{"formula": "Sc3NiAu2", "sg": "P4/mmm", "xc": "r2SCAN", "product of resistivity and electron mean free path along the c direction [10⁻¹⁶ Ω m²]": 12.36}
{"formula": "Mo4Pt", "sg": "No. 166", "xc": "PBEsol", "product of resistivity and electron mean free path along the c direction [10⁻¹⁶ Ω m²]": 9.163, "Poisson's ratio (Voigt–Reuss–Hill average)": 0.335, "longitudinal sound speed in the polycrystalline material [km s⁻¹]": 5.718, "shear sound speed (polycrystalline) [km s⁻¹]": 2.848, "Debye temperature (elastic) [K]": 383.0}
{"formula": "Zr2Pd3Si", "sg": "No. 166", "xc": "r2SCAN", "product of resistivity and electron mean free path along the c direction [10⁻¹⁶ Ω m²]": 12.80}
{"formula": "Ba2In", "sg": "No. 140", "xc": "r2SCAN", "product of resistivity and electron mean free path along the c direction [10⁻¹⁶ Ω m²]": 23.56}